Calculated properties

## HfNb2TiO8 (Imm2), (010) surface, 10.1 Å film
HISS results
remark: doubtful: a label or description may not fit the structure that was computed
E_vac − EF: 4.4 eV

## (110)-oriented cubic RuV3 surface (Fm-3m, cubic), 10.4 Å slab
HISS results
E_vac − EF: 4.9 eV

## (010)-oriented orthorhombic AuMg2Y surface (Cmcm, orthorhombic), 15.2 Å slab
GGA-PBEsol results
E_vac − EF: 3.0 eV

## (100)-oriented orthorhombic Ce2HLiO3 surface (Immm, orthorhombic), 5.2 Å slab
BEEF-vdW results
E_vac − EF: 2.7 eV

## (110)-oriented tetragonal CoCu2Ru surface (P4/mmm, tetragonal), 7.1 Å slab
GGA-PBEsol results
E_vac − EF: 4.8 eV

## SrPt2Si (P6222), (11-20) surface, 7.2 Å film
HSE results
E_vac − EF: 3.7 eV

## Y3ScAg2 (P4/mmm), (101) surface, 6.8 Å film
GGA-PBEsol results
E_vac − EF: 3.4 eV

## VWFe2, (110) film, about 8 Å thick, with Ni for the outermost Fe
HSE results
E_vac − EF: 4.4 eV

## (110)-oriented tetragonal NbRu2Ti surface (P4/mmm, tetragonal), 6.5 Å slab
GAM results
E_vac − EF: 4.3 eV

## (100)-oriented monoclinic MoRu6 surface (C2/m, monoclinic), 8.4 Å slab
r2SCAN+SOC results
E_vac − EF: 4.4 eV

## (010)-oriented monoclinic NiPdSn4 surface (P2_1/c, monoclinic), 10.4 Å slab
GGA-PBEsol results
remark: doubtful: the cells may differ in a second way, such as a distortion that only some of them made, so their differences needn't come from the stated change
E_vac − EF: 4.3 eV

## C5NbTa4, (001)-oriented film, ~9 Å thick, outermost Ta replaced by Hf
HSE results
E_vac − EF: 3.3 eV

## Sc4TiIr5 (P4/mmm), (110) surface, 8.7 Å film
r2SCAN+D3(BJ) results
E_vac − EF: 4.2 eV

## Zr2Co2Al (Immm), (100) surface, 8.0 Å film
r²SCAN results
E_vac − EF: 4.3 eV

## (100)-oriented orthorhombic MoTa3 surface (Pmma, orthorhombic), 9.2 Å slab
HSE results
E_vac − EF: 4.9 eV

## CoNiAs (P-62m), (10-10) surface, 15.6 Å film
r²SCAN results
E_vac − EF: 4.8 eV